Simulation summary

crystal  system  functional  remark  result
Si-N cleavage reaction in silicon nitride wet etching by aqueous OH⁻ (model cluster Si(OH)<sub>3</sub>-NHSiH<sub>3</sub>)  3 additional explicit water molecules, 1 M etchant, associative mechanism  r2SCAN-D4/SMD//B3LYP-D4  this method missed its lab check  Gibbs free energy of the reactant complex relative to the separated reactants at 25 °C -16.8 kJ/mol; ΔG‡(TS1) vs. separated reactants (Si–O formation, 25 °C) 33.4 kJ/mol; G(first intermediate, adduct) − G(separated reactants) at 25 °C 11.7 kJ/mol; relative free energy of the second transition structure (H transfer) at 25 °C, with the sum of the isolated reactants set to zero 35.6 kJ/mol; Gibbs free energy change from the separated reactants to the second intermediate, an adduct, at 25 °C 27.7 kJ/mol; TS3 free energy vs. free reactants (Si-N bond rupture, 25 °C) 25.6 kJ/mol
the aqueous cleavage of the Ge-H bond of GeH(GeH3)2-H (a cluster model of germanium) by two HF  3 further explicit waters, etchant at 1 mol/L, its parts already together, direct path with no adduct  ωB97M-V/SMD//B3LYP-D4  this method missed its lab check  Gibbs free energy of the reactant complex relative to the separated reactants at 25 °C 30.1 kJ/mol; free energy barrier measured from the isolated reactants at 25 °C for forming Ge–F and breaking Ge–H with 4 H transfers 139.1 kJ/mol; Gibbs free energy of the product complex relative to the separated reactants at 25 °C 19.6 kJ/mol
the aqueous cleavage of the Si-O bond of Si(CH=CH2)(OH)2-OSiH3 (a cluster model of a low-k film or a silane's monolayer) by water  3 further explicit waters, in pure water, associative path  ωB97M-V/C-PCM//B3LYP-D4  this method missed its lab check  Gibbs free energy of the reactant complex relative to the separated reactants at 25 °C 11.2 kJ/mol; free energy of the adduct intermediate relative to the isolated reactants at 25 °C 104.7 kJ/mol; Gibbs free energy of the product complex relative to the separated reactants at 25 °C 28.2 kJ/mol
Si–Si bond scission by HF<sub>2</sub>⁻ in water for the silicon model cluster SiH<sub>2</sub>(OH)–Si(OH)<sub>3</sub>  3 additional explicit water molecules, 1 M etchant, associative mechanism  DLPNO-CCSD(T)/CBS//B3LYP-D4 plus ωB97M-V/SMD solvation  this method missed its lab check  Gibbs free energy of the reactant complex relative to the separated reactants at 25 °C 5.0 kJ/mol; Gibbs free energy of the first transition state (Si-F bond formation and H transfer) relative to the separated reactants at 25 °C 62.0 kJ/mol; G(first intermediate, adduct) − G(separated reactants) at 25 °C 5.4 kJ/mol; ΔG of TS2 vs. separated reactants (Si–F formation, 25 °C) 84.3 kJ/mol; Gibbs free energy change from the separated reactants to the second intermediate, an adduct, at 25 °C 51.2 kJ/mol; Gibbs energy of the third transition state relative to the separated reactants (Si-Si breaks, 25 °C) 89.7 kJ/mol
the aqueous cleavage of the B-N bond of B(OH)2-NHSiH3 (a cluster model of SiBN) by acid hydrolysis with H3O⁺  3 further explicit waters, etchant at 1 mol/L, associative path  LC-ωPBE-D3(BJ)/SMD//B3LYP-D4  this method missed its lab check  Gibbs free energy of the reactant complex relative to the separated reactants at 25 °C 33.6 kJ/mol; ΔG‡(TS1) vs. separated reactants (B–O formation, 25 °C) 55.0 kJ/mol; G(first intermediate, adduct) − G(separated reactants) at 25 °C 16.7 kJ/mol; Gibbs free energy change from the separated reactants to the second intermediate, an adduct, at 25 °C 30.5 kJ/mol; TS3 free energy vs. free reactants (B-N bond rupture, 25 °C) 44.2 kJ/mol; Gibbs free energy of the product complex relative to the separated reactants at 25 °C -17.2 kJ/mol
aqueous cleavage of the Ge-O bond of Ge(GeH3)3-OH (a cluster model of germanium) by HF2⁻  3 additional explicit water molecules, 1 M etchant, associative mechanism  r2SCAN-D4/SMD//B3LYP-D4  this method missed its lab check  Gibbs free energy of the reactant complex relative to the separated reactants at 25 °C 13.6 kJ/mol; ΔG(separated reactants → TS1) for Ge-F formation with 2 H transfers at 25 °C 46.7 kJ/mol; G(first intermediate, adduct) − G(separated reactants) at 25 °C 25.4 kJ/mol; relative free energy of the second transition structure (H transfer) at 25 °C, with the sum of the isolated reactants set to zero 42.5 kJ/mol; Gibbs free energy change from the separated reactants to the second intermediate, an adduct, at 25 °C 39.2 kJ/mol; relative Gibbs energy of transition state 3 (Ge-O cleavage and 2 H transfers, separated reactants = 0, 25 °C) 46.2 kJ/mol
attack of HF(aq) that breaks the Si–N bond of Si(NH<sub>2</sub>)<sub>2</sub>(OH)-NH<sub>2</sub> (a cluster representing silicon nitride)  3 additional explicit water molecules, 1 M etchant, associative mechanism  r2SCAN-D4/SMD//B3LYP-D4  this method missed its lab check  Gibbs free energy of the reactant complex relative to the separated reactants at 25 °C -18.2 kJ/mol; ΔG‡(TS1) vs. separated reactants (Si–F formation, 25 °C) 6.2 kJ/mol; G(first intermediate, adduct) − G(separated reactants) at 25 °C -54.6 kJ/mol; Gibbs free energy change from the separated reactants to the second intermediate, an adduct, at 25 °C -54.0 kJ/mol; Gibbs free energy of TS2 (Si–N bond cleavage) relative to the separated reactants at 25 °C -37.4 kJ/mol; Gibbs free energy of the product complex relative to the separated reactants at 25 °C -100.1 kJ/mol
neutral Si–Ge bond hydrolysis in SiHF<sub>2</sub>–GeH<sub>3</sub> (SiGe cluster model) in water  extra explicit H2O: 3, medium: pure water, mechanism: associative  r2SCAN-D4/SMD//B3LYP-D4  this method missed its lab check  Gibbs free energy of the reactant complex relative to the separated reactants at 25 °C 20.0 kJ/mol; ΔG(separated reactants → TS1) for Si-O formation with 2 H transfers at 25 °C 35.2 kJ/mol; free energy of the adduct intermediate relative to the isolated reactants at 25 °C 19.0 kJ/mol; ΔG(TS2, Si–Ge cleavage + 2 H transfers) vs. separated reactants at 25 °C 57.1 kJ/mol; Gibbs free energy of the product complex relative to the separated reactants at 25 °C -91.1 kJ/mol
attack of HF(aq) that breaks the Si–N bond of Si(NHSiH<sub>3</sub>)<sub>2</sub>(NH<sub>2</sub>)-NHSiH<sub>3</sub> (a cluster representing silicon nitride)  3 additional explicit water molecules, 1 M etchant, associative mechanism  PBE0-D3(BJ)/SMD//B3LYP-D4  this method missed its lab check  Gibbs free energy of the reactant complex relative to the separated reactants at 25 °C -5.4 kJ/mol; ΔG‡(TS1) vs. separated reactants (Si–F formation, 25 °C) 24.1 kJ/mol; G(first intermediate, adduct) − G(separated reactants) at 25 °C -36.6 kJ/mol; Gibbs free energy change from the isolated reactants to the second transition state (involving 2 H transfers) at 25 °C 24.3 kJ/mol; Gibbs free energy change from the separated reactants to the second intermediate, an adduct, at 25 °C -6.4 kJ/mol; TS3 free energy vs. free reactants (Si-N bond rupture, 25 °C) 5.7 kJ/mol
aqueous oxidation of the Si-Si bond of Si(SiH3)(PH2)(OH)-SiH3 (a cluster model of silicon with phosphorus) by H2O2  3 extra explicit H2O, [etchant] = 1 M, multistep oxidation pathway  ωB97M-V/C-PCM//B3LYP-D4  this method missed its lab check  Gibbs free energy of the reactant complex relative to the separated reactants at 25 °C 26.2 kJ/mol; ΔG(separated reactants → TS1) for Si-O formation with 2 H transfers at 25 °C 118.0 kJ/mol; free energy of the adduct intermediate relative to the isolated reactants at 25 °C 77.2 kJ/mol; Gibbs free energy of TS2 (Si–O bond formation, Si–Si and O–O bond cleavage, 2 H transfers) relative to the separated reactants at 25 °C 90.6 kJ/mol; Gibbs free energy of the product complex relative to the separated reactants at 25 °C -511.5 kJ/mol
the aqueous cleavage of the Si-N bond of Si(NHSiH3)(OSiH3)(OH)-NHSiH3 (a cluster model of silicon oxynitride) by HF2⁻  3 further explicit waters, etchant at 1 mol/L, associative path  r2SCAN-D4/SMD//B3LYP-D4  this method missed its lab check  Gibbs free energy of the reactant complex relative to the separated reactants at 25 °C 12.5 kJ/mol; ΔG‡(TS1) vs. separated reactants (Si–F formation, 25 °C) 42.0 kJ/mol; G(first intermediate, adduct) − G(separated reactants) at 25 °C 19.0 kJ/mol; Gibbs free energy change from the isolated reactants to the second transition state (involving 2 H transfers) at 25 °C 25.5 kJ/mol; Gibbs free energy change from the separated reactants to the second intermediate, an adduct, at 25 °C 0.0 kJ/mol; G<sub>rel</sub> of the 3rd intermediate (adduct, T = 25 °C, zero at isolated reactants) 0.8 kJ/mol
H<sub>2</sub>SO<sub>4</sub>-assisted hydrolysis of the Si–O bond in the SiO<sub>2</sub> cluster model Si(OSiH<sub>3</sub>)(OH)<sub>2</sub>-OSiH<sub>3</sub> in aqueous solution  3 more waters included explicitly, 1 mol dm⁻³ etchant with its components already associated, proceeds associatively  ωB97M-V/SMD//B3LYP-D4  this method missed its lab check  Gibbs free energy of the reactant complex relative to the separated reactants at 25 °C 19.9 kJ/mol; ΔG‡(TS1) vs. separated reactants (Si–O formation, 25 °C) 68.9 kJ/mol; G(first intermediate, adduct) − G(separated reactants) at 25 °C 63.2 kJ/mol; Gibbs free energy change from the isolated reactants to the second transition state (involving 2 H transfers) at 25 °C 72.8 kJ/mol; Gibbs free energy change from the separated reactants to the second intermediate, an adduct, at 25 °C 69.0 kJ/mol; Gibbs energy of the third activated complex (breaking of the Si-O bond and transfer of H) minus that of the separated reactants at 25 °C 70.9 kJ/mol